First-principles data

DFT (r2SCAN) predicts that orthorhombic AlSr2Ge3 (Pnma) has an elastic modulus c11 of 82.0 GPa, an elastic modulus c12 of 37.4 GPa, an elastic modulus c13 of 26.0 GPa, an elastic modulus c22 of 75.3 GPa, an elastic modulus c23 of 25.7 GPa and an elastic modulus c33 of 102 GPa.